Computed values

compound; symmetry; theory; result
Ag1 P1 S3; C2/m, no. 12; r2SCAN meta-GGA; "calculated density 3.51 g/cc; signed distance to the hull of all other phases (positive above) 6 meV per atom; atomization energy per atom 3.26 eV/atom"
Ag3 Cs2 P2 Rb1; R-3m, no. 166; r2SCAN+rVV10; "calculated density 5.06 g/cc; signed distance to the hull of all other phases (positive above) 33 meV per atom; atomization energy per atom 2.75 eV/atom"
Cs1 O3 Sb1; R-3, no. 148; r2SCAN+rVV10; "calculated density 5.43 g/cc; signed distance to the hull of all other phases (positive above) -1 meV per atom; atomization energy per atom 4.19 eV/atom"
C2 Sc2 Ta1; P3m1, no. 156; r2SCAN meta-GGA; "calculated density 6.70 g/cc; atomization energy per atom 6.79 eV/atom; D(EF) 0.481 per eV per atom"
Bi2 Fe1 O6; P321, no. 150; r2SCAN meta-GGA; "calculated density 8.11 g/cc; atomization energy per atom 4.12 eV/atom"
BaPd2As2; I4/mmm; r2SCAN+rVV10; "calculated density 7.95 g/cc; signed distance to the hull of all other phases (positive above) -18 meV per atom; atomization energy per atom 4.31 eV/atom; D(EF) 0.39 per eV per atom"
B1 Dy1 Fe4; P6/mmm, no. 191; r2SCAN meta-GGA; "calculated density 8.42 g/cc; signed distance to the hull of all other phases (positive above) 16 meV per atom; D(EF) 0.39 per eV per atom"
As1 Ca1 Rb1; P4/nmm, no. 129; r2SCAN+rVV10; "calculated density 3.23 g/cc; signed distance to the hull of all other phases (positive above) -90 meV per atom; atomization energy per atom 3.08 eV/atom"